Calculated properties

According to HISS, VNbO4(100) surface (space group Cmm2, #35) (9.9 Å thick film) has a total magnetic moment per atom of 0.23 μB per atom.